Crystal; Symmetry; Theory; Remark; me* [m₀]
CsMg4Sb3; P4/mmm, No. 123; DFT-PBEsol; -; 0.34
LiCdTeI; R3m, No. 160; mTASK; -; 0.20
K2Bi2O2SSe; P4mm, No. 99; rev-vdW-DF2; -; 0.24
HgCd3S2Se2; R3m; OFR2; doubtful: the gap is so narrow that the bands may be inverted; 0.04
ordered Mg0.4Cd0.4Hg0.2S; Imm2, No. 44; DFT-r2SCAN; -; 0.21
ordered AlP0.4Sb0.6; I-4m2, No. 119; DFT-r2SCAN; -; 0.25
NaMgCuF6; P312; vdW-DF-C09; doubtful; 5.09
CaPbSe2; R-3m, No. 166; DFT-HSE06; -; 0.22